| crystal | system | theory | remark | result |
|---|---|---|---|---|
| clean Cu(100) | band of the Mo-O stretch of O bonded to two Cu and Mo (one mode per cell) at the reacting site after the step MoO2Cl2 → MoO2Cl* + Cl*, 1.0 nm² per periodic cell | r2SCAN+rVV10 | not checked against measurements; the product may have lower forms | infrared intensity per cell for polarization perpendicular to the surface 0.2 km/mol |
| hydroxylated α-Al2O3(0001) with a bridging OH density of 15.3 nm⁻² | band of the bend of OH bonded to two Al (mixed with the Mo-F stretch of F bonded to Mo; the 4th highest in wavenumber of 4 such; one mode per cell) at the reacting site after the step O-H* + MoF6 → O-MoF5* + HF, 1.4 nm² per periodic cell | DFT-PBEsol | not checked against measurements; the product may have lower forms; less sure, as it couples to atoms that were held | infrared intensity per cell for polarization perpendicular to the surface 1.0 km/mol |
| β-Si3N4(10-10) with 4.5 NH2 and 4.5 NH per nm² | band of the Hf-Cl stretch of Cl bonded to Hf (mixed with the wag of NH2 bonded to Si; the higher in wavenumber of 2 such; 2 modes per cell) at the reacting site after the step N-H* + HfCl4 → N-HfCl3* + HCl, 1.3 nm² cell | DFT-PBEsol | not checked against measurements; the product may have lower forms; less sure, as it couples to atoms that were held | infrared intensity per cell for polarization perpendicular to the surface 31 km/mol |
| clean Ir(111) | band of the Mo-Cl stretch of Cl bonded to Mo (one mode per cell) at the reacting site before the step MoO2Cl* → MoO2* + Cl* (earlier: MoO2Cl2 dissociates at its bond to Cl), 1.0 nm² per periodic cell | rev-vdW-DF2 | not checked against measurements | infrared intensity per cell for polarization perpendicular to the surface 41 km/mol |
| AlN(10-10) slab with a single H adsorbed on every top-layer N and a single OH on every top-layer Al | band of the antisymmetric Al-N stretch of NH bonded to three Al (one mode per cell) at the reacting site before the step O-H* + HfCl4 → O-HfCl3* + HCl, 0.9 nm² per periodic cell | r2SCAN+rVV10 | not checked against measurements; less sure, as it couples to atoms that were held | infrared intensity per cell for polarization perpendicular to the surface 0.6 km/mol |
| hydroxylated m-HfO2(-111) (2.3 terminal OH and 2.3 μ-OH per nm²) | band of the bend of OH bonded to two Hf (the lower in wavenumber of 2 such; one mode per cell) at the reacting site before the step O-H* + GaEt3 → O-GaEt2* + C2H6, 1.3 nm² per periodic cell | DFT-PBEsol | not checked against measurements | infrared intensity per cell for polarization perpendicular to the surface 25 km/mol |
| α-cristobalite SiO2(101) with 4.9 single silanols per nm² | band of the Hf-Cl stretch of Cl bonded to Hf (one mode per cell) at the reacting site after the step Hf-O-H* + HfCl4 → Hf-O-HfCl3* + HCl (earlier: HfCl4 binds at O-H and loses Cl as HCl, then H2O replaces the grafted group's Cl with OH, releasing HCl (three times)), 1.6 nm² cell | DFT-PBEsol | not checked against measurements; the product may have lower forms; less sure, as it couples to atoms that were held; rough, from few k-points | absolute IR intensity A per cell (E ∥ surface, both directions summed) 85 km/mol |
| clean Ru(0001) | band of the antisymmetric deformation of CH3 bonded to N (mixed with the umbrella of CH3 bonded to N; the higher in wavenumber of 2 such; 2 modes per cell) at the reacting site before the step SiMe3* → SiMe2* + Me* (earlier: SiMe3(NMe2) dissociates at its bond to NMe2), 1.0 nm² per periodic cell | r2SCAN+rVV10 | not checked against measurements | infrared intensity per cell for polarization perpendicular to the surface 3.6 km/mol |
| bare amorphous InGaZnO4 | band of the antisymmetric Zn-O stretch of O bonded to Al and two Zn (one mode per cell) at the reacting site after the step AlMe2* → AlMe* + Me* (earlier: AlMe3 monomer dissociates at its bond to Me), 1.2 nm² cell | rev-vdW-DF2 | not checked against measurements; one small patch, and a learned potential made the glass; the product may have lower forms | infrared intensity per cell for polarization perpendicular to the surface 1.0 km/mol |
| H-saturated Si(100)-2×1 (two H per dimer, one on each Si) | band of the antisymmetric deformation of CH3 bonded to N (4 modes per cell) at the reacting site after the step Si-H* + Mo(NtBu)2(NMe2)2 → Si-Mo(NtBu)2(NMe2)* + HNMe2, 1.2 nm² per periodic cell | rev-vdW-DF2 | not checked against measurements; the product may have lower forms | infrared intensity per cell for polarization perpendicular to the surface 2.2 km/mol |
| Ge(100)-(2×1) surface made up of H–Ge–Ge–SH dimers with all SH groups on one side of the row | band of the Mo-Cl stretch of Cl bonded to Mo (mixed with the skeletal bend at Mo bonded to Cl, two O and S; one mode per cell) at the reacting site after the step S-H* + MoO2Cl2 → S-MoO2Cl* + HCl, 1.3 nm² per periodic cell | rev-vdW-DF2 | not checked against measurements; the product may have lower forms | infrared intensity per cell for polarization perpendicular to the surface 0.1 km/mol |
| clean Ni(111) | band of the symmetric Mo-O stretch of O bonded to Mo and Ni (one mode per cell) at the reacting site after the step MoO2Cl2 → MoO2Cl* + Cl*, 0.8 nm² per periodic cell | DFT-PBEsol | not checked against measurements; the product may have lower forms | infrared intensity per cell for polarization perpendicular to the surface 0.9 km/mol |
| hydroxylated bixbyite In2O3(111) slab carrying 3.4 bridge-bonded OH per nm² | band of the symmetric In-O stretch of OH bonded to three In (mixed with the In-O stretch of OH bonded to Hf and In; one mode per cell) at the reacting site after the step O-H* + HfCl4 → O-HfCl3* + HCl, 1.8 nm² per periodic cell | DFT-PBEsol | not checked against measurements; the product may have lower forms; less sure, as it couples to atoms that were held | infrared intensity per cell for polarization perpendicular to the surface 5.3 km/mol |
| 2×1 Si0.25Ge0.75(001) with an adlayer of hydrogen everywhere but the reacting site | band of the scissor of BH2 bonded to two Si (one mode per cell) at the reacting site after the step B2H6(g) → BH3* + BH3(g) (at the two atoms of one dimer (bare Si and bare Si)), 2.5 nm² per periodic cell | DFT-PBEsol | not checked against measurements; the product may have lower forms; rough, from few k-points | absolute IR intensity A per cell (E ∥ surface, both directions summed) 2.8 km/mol |
| clean Mo(110) | band of the symmetric C-H stretch of CH3 bonded to C (2 modes per cell) at the reacting site after the step AlMe2(OiPr) → AlMe(OiPr)* + Me*, 1.1 nm² per periodic cell | DFT-PBEsol | not checked against measurements; the product may have lower forms | infrared intensity per cell for polarization perpendicular to the surface 4.0 km/mol |
| fluorinated rutile TiO2(110), with 5.2 terminal F and 5.2 bridging F per nm² | band of the Ti-F stretch of F bonded to Ti (one mode per cell), 1.1 nm² per periodic cell | DFT-PBEsol | not checked against measurements; one of several forms of this termination | infrared intensity per cell for polarization perpendicular to the surface 330 km/mol |
| clean W(110) | band of the symmetric W-C stretch of C bonded to O, Ru and three W (mixed with the Ru-C stretch of C bonded to O, Ru and three W; one mode per cell) at the reacting site after the step Ru(dmbd)(CO)3 → Ru(dmbd)(CO)2* + CO* (dmbd = 2,3-dimethylbutadiene), 1.1 nm² per periodic cell | r2SCAN+rVV10 | not checked against measurements; the product may have lower forms | infrared intensity per cell for polarization perpendicular to the surface 8.2 km/mol |
| GaN(10-10) slab with a single H adsorbed on every top-layer N and a single NH2 on every top-layer Ga | band of the antisymmetric N-H stretch of weakly hydrogen-bonded NH2 bonded to Ga (2 modes per cell) at the reacting site before the step N-H* + SiMe3(NMe2) → N-SiMe3* + HNMe2, 1.0 nm² per periodic cell | rev-vdW-DF2 | not checked against measurements | infrared intensity per cell for polarization perpendicular to the surface 0.1 km/mol |
| clean Al(111) | band of the Al-Si stretch of Si bonded to Al and three C (mixed with the motion of the slab's own bonds; 2 modes per cell) at the reacting site before the step SiMe3* → SiMe2* + Me* (earlier: SiMe3(NMe2) dissociates at its bond to NMe2), 1.1 nm² per periodic cell | r2SCAN+rVV10 | not checked against measurements | infrared intensity per cell for polarization perpendicular to the surface 1.4 km/mol |
| Si0.5Ge0.5(100)-(2×1) with the single dangling bond of every dimer atom passivated by H | band of the antisymmetric C-H stretch of CH2 bonded to C and N (one mode per cell) at the reacting site after the step Si-H* + Hf(NEtMe)4 → Si-Hf(NEtMe)3* + HNEtMe, 1.2 nm² per periodic cell | r2SCAN+rVV10 | not checked against measurements; one random arrangement of the alloy; the product may have lower forms | infrared intensity per cell for polarization perpendicular to the surface 16 km/mol |